compound; case; theory; remark; I 3d5/2 core-level shift (CLS) from I bound to Hf in gas-phase HfI4 after conversion to the vacuum scale by adding the adsorbate-free surface's work function [eV]; I 3d5/2 binding-energy shift excluding final-state relaxation, relative to I bound to Hf in gaseous HfI4 and aligned to the vacuum level by adding the adsorbate-free work function [eV]; I 3d5/2 final-state shift (screening part only) vs. Hf-bonded I in HfI4(g), after adding the adsorbate-free surface work function [eV]
clean Ru(0001); "I atom (bonded to Hf, and to 2 Ru of the surface; one of 2 alike) of intact adsorbed HfI4, 0.99 nm⁻² coverage"; r2SCAN ΔSCF on r2SCAN+rVV10 geometries; "not checked against measurements; partly dissociated, with a bond stretched by over 18%"; -1.15; 1.39; -2.54